Calculations on a Zn atom (neighbours O at 1.94, 1.99, 2.01 and 2.05 Å; nearest metal Zn at 2.72 Å) in amorphous In-Ga-Zn-O (In:Ga:Zn = 5:1:6) (pristine, quenched model 6) with r²SCAN ΔSCF (remark: not checked against measurements; a learned potential made the glass) yield a ΔBE(Zn 2p) relative to the Zn mean in the defect-free film of 0.11 eV.
Calculations on a Zn atom (with a share of the trapped electrons; neighbours O at 1.95, 2.15 and 2.17 Å; nearest metal Zn at 2.40 Å; 1.77 Å from the defect) at an O vacancy holding one H (charge -1; as H on metal; the missing O was bonded to 4 Zn; nearest metals Zn at 1.6 Å, Zn at 1.8 Å, Zn at 1.8 Å, Zn at 2.3 Å and Zn at 3.1 Å) in amorphous In-Ga-Zn-O (In:Ga:Zn = 1:3:6) with HSE06 ΔSCF on r²SCAN geometries (remark: not checked against measurements; a learned potential made the glass; metals trap two of the electrons, and in HSE06 such forms are almost never as stable as charge +1; without the cell's charged background, about 0.2 eV higher per unit of positive charge) yield a ΔBE(Zn 2p) relative to the Zn mean in the defect-free film of 0.12 eV.
With r²SCAN ΔSCF, we obtain for a Zn atom (with a share of the trapped electrons; neighbours O at 1.96, 2.06 and 2.08 Å; nearest metal Zn at 2.62 Å; 1.84 Å from the defect) at an O vacancy holding one H (charge -1; as H on metal; the missing O was bonded to 1 In and 3 Zn; nearest metals In at 1.5 Å, Zn at 1.8 Å, Zn at 1.9 Å, Zn at 2.2 Å and In at 3.3 Å) in amorphous oxide of In and Zn in the atomic ratio 1:3 (remark: not checked against measurements; a learned potential made the glass; it may ionize in a larger cell; metals trap two of the electrons, and in HSE06 such forms are almost never as stable as charge +1; without the cell's charged background, about 0.2 eV higher per unit of positive charge) a ΔBE(Zn 2p) relative to the Zn mean in the defect-free film of 0.15 eV.
With HSE06 ΔSCF, we obtain for a Zn atom (bonded to 3 O at 1.97 to 2.19 Å and 1 Ga at 2.39 Å; 1.9 Å from the defect's centre; 0.2 Å into the amorphous InGa3Zn2O8 from the interface) at an O vacancy (charge 0; 0.2 Å into the amorphous InGa3Zn2O8 from the interface) in a stack of amorphous Al₂O₃ film on amorphous InGa₃Zn₂O₈ (remark: atoms' shifts narrowly missed their lab check; one small model of the interface) a core-level shift (CLS) of Zn 2p from its mean binding energy inside the pristine (defect-free) amorphous InGa₃Zn₂O₈ of 0.32 eV.
Calculations on a Zn atom (neighbours O at 1.86, 2.00, 2.05 and 2.06 Å; nearest metal Zn at 2.92 Å) in amorphous In-Ga-Zn oxide (In:Ga:Zn = 2:1:3) (defect-free, quenched sample 6) with HSE06 ΔSCF on r²SCAN geometries (remark: not checked against measurements; a learned potential made the glass) yield a ΔBE(Zn 2p) relative to the Zn mean in the defect-free film of 0.33 eV.
Calculations on a Zn atom (with a share of the trapped electrons; neighbours O at 2.01, 2.09, 2.30 and 2.31 Å; nearest metal Ga at 2.40 Å; 1.72 Å from the defect) at an O vacancy holding one H (charge -1; as H on metal; the missing O was bonded to 1 In, 1 Ga and 1 Zn; nearest metals Ga at 1.7 Å, Zn at 1.7 Å, In at 2.4 Å, Ga at 2.6 Å and In at 2.9 Å) in a-InGaZnO₄ with r²SCAN ΔSCF (remark: not checked against measurements; a learned potential made the glass; it may ionize in a larger cell; metals trap two of the electrons, and in HSE06 such forms are almost never as stable as charge +1; without the cell's charged background, about 0.2 eV higher per unit of positive charge) yield a ΔBE(Zn 2p) relative to the Zn mean in the defect-free film of -0.28 eV.
With HSE06 ΔSCF, we obtain for a Zn atom (bonded to 3 O at 1.97 to 2.11 Å and 1 N at 2.05 Å; bonded to the added N; 0.4 Å into the amorphous InGaZn4O7 from the interface) at an O vacancy with 2 N in place of 2 O beside it (charge +3; spin moment 1 μB; 0.8 Å into the amorphous Al2O3 from the interface) in a stack of amorphous Al₂O₃ film on amorphous InGaZn₄O₇ (remark: atoms' shifts narrowly missed their lab check; one small model of the interface; the mean of any spin-split line; includes a wider rearrangement of the stack; atoms move off their sites) a Zn 2p chemical shift relative to the same atom in the absence of the defect of 0.86 eV.
With LAK ΔSCF on r²SCAN geometries, we obtain for a metal with a share of the trapped electrons at an O vacancy (charge 0) in amorphous In-Ga-Zn-O (In:Ga:Zn = 1:3:2) (remark: not checked against measurements; a learned potential made the glass; some sites include a lasting rearrangement of the glass) a mean Zn 2p core-level binding-energy shift over 7 Zn sites (relative to the Zn mean in the defect-free film) of -0.08 eV, a minimum Zn 2p core-level shift (CLS) across 7 Zn sites, referenced to the mean Zn binding energy in the defect-free film of -0.42 eV, an E_b(Zn 2p, highest of 7 Zn sites) − E_b(Zn 2p, defect-free film mean) of 0.22 eV and a Zn 2p ΔBE spread (1σ over the 7 selected sites that are Zn) of 0.23 eV.
Calculations on a Zn atom (neighbours O at 1.92, 1.93, 1.94 and 2.05 Å; nearest metal Ga at 2.97 Å) in amorphous oxide of Ga and Zn in the atomic ratio 2:1 (pristine, quenched model 8) with LAK ΔSCF on r²SCAN geometries (remark: not checked against measurements; a learned potential made the glass) yield a ΔBE(Zn 2p) relative to the Zn mean in the defect-free film of -0.15 eV.
With HSE06 ΔSCF on r²SCAN geometries, we obtain for a Zn atom (with a share of the trapped electrons; neighbours O at 1.96, 2.01 and 2.10 Å; nearest metal In at 2.75 Å; 1.94 Å from the defect) at an O vacancy with one H 4.3 Å away (charge -1; as H on metal; the missing O was bonded to 2 In and 2 Zn; the metals nearest to the vacant site are In at 1.7 Å, Zn at 1.9 Å, Zn at 2.0 Å, Zn at 2.6 Å and Zn at 3.3 Å) in amorphous In-Ga-Zn-O (In:Ga:Zn = 1:1:2) (remark: not checked against measurements; a learned potential made the glass; it may ionize in a larger cell; metals trap two of the electrons, and in HSE06 such forms are almost never as stable as charge +1; includes a lasting rearrangement of the glass; without the cell's charged background, about 0.2 eV higher per unit of positive charge) a ΔBE(Zn 2p) relative to the Zn mean in the defect-free film of -0.24 eV.
With HSE06 ΔSCF on r²SCAN geometries, we obtain for a Zn atom (neighbours O at 1.85 and 1.94 Å; H at 1.58 Å; nearest metal Zn at 2.88 Å; 1.58 Å from the defect) at an O vacancy with one H 2.0 Å away (charge -1; as H on metal; the missing O was bonded to 1 In and 3 Zn; the metals nearest to the vacant site are In at 1.6 Å, Zn at 1.9 Å, Zn at 2.1 Å, Zn at 2.6 Å and Zn at 3.3 Å) in amorphous In-Zn oxide (In:Zn = 1:1) (remark: not checked against measurements; a learned potential made the glass; it may ionize in a larger cell; metals trap two of the electrons, and in HSE06 such forms are almost never as stable as charge +1; without the cell's charged background, about 0.2 eV higher per unit of positive charge) a ΔBE(Zn 2p) relative to the Zn mean in the defect-free film of 0.58 eV.
Calculations on a Zn atom (neighbours O at 1.87, 1.88 and 1.88 Å; nearest metal Zn at 2.99 Å; 2.47 Å from the defect) at an O vacancy (charge +2; the missing O was bonded to 4 Zn; nearest metals Zn at 1.9 Å, Zn at 2.0 Å, Zn at 2.2 Å, Zn at 2.5 Å and Zn at 3.4 Å) in amorphous In-Ga-Zn-O (In:Ga:Zn = 1:1:4) with LAK ΔSCF on r²SCAN geometries (remark: not checked against measurements; a learned potential made the glass; includes a lasting rearrangement of the glass; without the cell's charged background, about 0.2 eV higher per unit of positive charge) yield a ΔBE(Zn 2p) relative to the Zn mean in the defect-free film of 0.76 eV.
Calculations on a Zn atom (with a share of the trapped electrons; neighbours O at 1.95, 1.96 and 2.07 Å; nearest metal Zn at 2.45 Å; 1.98 Å from the defect) at an O vacancy holding one H (charge -1; as H on metal; the missing O was bonded to 1 Ga and 3 Zn; nearest metals Zn at 1.7 Å, Ga at 1.9 Å, Zn at 1.9 Å, Zn at 2.0 Å and Zn at 3.5 Å) in amorphous Ga-Zn oxide (Ga:Zn = 1:2) with r²SCAN ΔSCF (remark: not checked against measurements; a learned potential made the glass; it may ionize in a larger cell; metals trap two of the electrons, and in HSE06 such forms are almost never as stable as charge +1; without the cell's charged background, about 0.2 eV higher per unit of positive charge) yield a ΔBE(Zn 2p) relative to the Zn mean in the defect-free film of -0.46 eV.
Calculations on a Zn atom (neighbours O at 1.91, 2.00 and 2.12 Å; H at 1.58 Å; nearest metal Zn at 2.92 Å; 1.58 Å from the defect) at an O vacancy with one H 2.2 Å away (charge -1; as H on metal; the missing O was bonded to 1 Ga and 3 Zn; the metals nearest to the vacant site are Zn at 1.5 Å, Zn at 1.9 Å, Zn at 2.1 Å, Ga at 2.3 Å and Ga at 3.4 Å) in amorphous oxide of Ga and Zn in the atomic ratio 1:1 with HSE06 ΔSCF on r²SCAN geometries (remark: not checked against measurements; a learned potential made the glass; the structure isn't a minimum in HSE06; metals trap two of the electrons; without the cell's charged background, about 0.2 eV higher per unit of positive charge) yield a ΔBE(Zn 2p) relative to the Zn mean in the defect-free film of -0.21 eV.
Calculations on a Zn atom (with a share of the trapped electrons; neighbours O at 1.91, 1.98 and 2.33 Å; nearest metal Ga at 2.50 Å; 1.72 Å from the defect) at an O vacancy (charge 0; the missing O was bonded to 1 In, 1 Ga and 2 Zn; nearest metals Ga at 1.5 Å, Zn at 1.7 Å, Zn at 2.1 Å, In at 2.4 Å and Zn at 3.4 Å) in amorphous In-Ga-Zn-O (In:Ga:Zn = 4:2:3) with HSE06 ΔSCF on r²SCAN geometries (remark: not checked against measurements; a learned potential made the glass) yield a ΔBE(Zn 2p) relative to the Zn mean in the defect-free film of 0.37 eV.